DFT results

A Ga atom (neighbours O at 1.83, 1.85 and 1.86 Å; H at 1.56 Å; nearest metal Ga at 2.87 Å; 1.56 Å from the defect) at an O vacancy holding one H (charge +1; as H on metal; the missing O was bonded to 2 Ga and 1 Zn; nearest metals Ga at 1.6 Å, Zn at 2.3 Å, Ga at 2.8 Å, Ga at 2.8 Å and Ga at 3.2 Å) in amorphous gallium zinc oxide with an atomic Ga:Zn ratio of 5:1 was studied in r2SCAN ΔSCF (remark: not checked against measurements; a learned potential made the glass; without the cell's charged background, about 0.2 eV higher per unit of positive charge), where its Ga 2p core-level shift (CLS) from the mean Ga binding energy in the pristine film equals -0.19 eV.
a tantalum adatom on magnesium (0001) was studied in transition-state theory on PBEsol with r2SCAN+rVV10's prefactor (remark: the same calculation in r2SCAN+rVV10 missed its lab check on barriers; the prefactor is assumed, and may be tenfold off; only a scale, as the barrier is under 3 kT), where its surface exchange rate per path for the adatom at 25 °C equals 1.1e+11 s⁻¹, its surface exchange rate per path for the adatom at 100 °C equals 1.8e+11 s⁻¹, its surface exchange rate per path for the adatom at 250 °C equals 3.2e+11 s⁻¹ and its surface exchange rate per path for the adatom at 400 °C equals 4.3e+11 s⁻¹.
Within ωB97X-D3(BJ), the vapor-phase conversion of PtF6 to Pt(N(CH3)2)F5 by protonolysis with HN(CH3)2 (byproduct HF) is found to have a ΔS‡(298 K, 1 bar) from separated reactants on the triplet surface of -125.4 J/(mol K) and a ZPE correction to ΔH‡ (triplet surface, relative to separated reactants) of -8.3 kJ/mol.
Within rev-vdW-DF2, RuCl2* → RuCl* + Cl* on Al/Ru-terminated RuAl(110) (remark: this method puts whole depositions too far uphill) is found to have a ΔE of reaction with adsorbates at infinite separation of -0.27 eV.
Within transition-state theory on PBEsol, a single Pt atom adsorbed at an A-type, square-microfaceted step of Rh(111) (remark: the same calculation in r2SCAN+rVV10 missed its lab check on barriers) is found to have an on-terrace surface-diffusion hopping rate per path at 25 °C of 1.1e+09 s⁻¹, an on-terrace surface-diffusion hopping rate per path at 100 °C of 4.7e+09 s⁻¹, an on-terrace surface-diffusion hopping rate per path at 250 °C of 2.4e+10 s⁻¹ and an on-terrace surface-diffusion hopping rate per path at 400 °C of 6.1e+10 s⁻¹.
An O atom (neighbours Ga at 1.95 Å (which has 5 O), In at 2.08 Å (5 O), In at 2.09 Å (6 O), Ga at 2.27 Å (5 O)) in amorphous indium gallium oxide with an atomic In:Ga ratio of 1:5 (defect-free, melt-quenched sample 1, broadened by 1 eV, energy scale aligned to the experimental peak of ZnO) was studied in r2SCAN with a full core hole (remark: not checked against measurements; a learned potential made the glass), where its peak absorption cross section at the oxygen K edge (1st peak out of 3) equals 1.05 Mb, its peak absorption cross section at the oxygen K edge (2nd peak out of 3) equals 0.85 Mb and its O K-edge absorption cross section at the 3rd of 3 peaks equals 0.63 Mb.
Within r²SCAN, Ge on an interstitial site at the 90° Lomer dislocation in Si [Fd-3m] (Burgers vector 1/2⟨110⟩, line along ⟨110⟩, glide plane (001), core structure: 5/7 ring, one defect per 15.4 Å of line) (remark: the crystal between the cell's cores is strongly sheared) is found to have a shortest interatomic distance from Ge in the bulk crystal (charge state +2) of 2.49 Å and a Löwdin atomic charge on Ge in the bulk (q = +2) of 0.24 e.
gaseous WCl5(NiPr2) (name: pentachloro(diisopropylamido)tungsten) was studied in B2GP-PLYP-D3(BJ)//ωB97X-D3(BJ) (remark: not checked against measurements; the ion is at best metastable), where its adiabatic ionisation energy equals 8.63 eV.